Computed values

At the r²SCAN shifted to the HSE06 gap level, PbBi2CdO6 (R3) shows a refractive index in the long-wavelength limit of 2.35, a high-frequency dielectric constant ε∞ of 5.53, a n at 589 nm of 2.49, a long-wavelength refractive-index anisotropy of 0.081, a Δn at 589 nm of 0.110 and an Abbe number of 12.
At the r²SCAN shifted to the HSE06 gap level, Na3CuF7 (Cm) shows a refractive index in the long-wavelength limit of 1.79, a high-frequency dielectric constant ε∞ of 3.21, a n at 589 nm of 2.37, a long-wavelength refractive-index anisotropy of 0.606, a Δn at 589 nm of 1.549 and an energy at which direct absorption first reaches 1 per micrometre of 1.74 eV.